{"compound": "amorphous In-Zn oxide (In:Zn = 1:5)", "system": "Zn atom (bonded to 4 O; 3.63 Å from the defect) at interstitial H (charge -1; as H on metal; nearest metals Zn at 1.6 Å, Zn at 1.7 Å, Zn at 2.9 Å, Zn at 3.2 Å and Zn at 3.2 Å)", "method": "r2SCAN", "remark": "not checked against measurements; a learned potential made the glass; usually not the lowest form at this charge; includes a lasting rearrangement of the glass; without the cell's charged background, about 0.2 eV higher per unit of positive charge; with the core hole its sign may differ", "ΔEB(Zn 1s, initial state) with respect to the pristine-film Zn average [eV]": -0.06, "change in the atom's initial-state Zn 1s binding energy on introducing the defect [eV]": 0.09}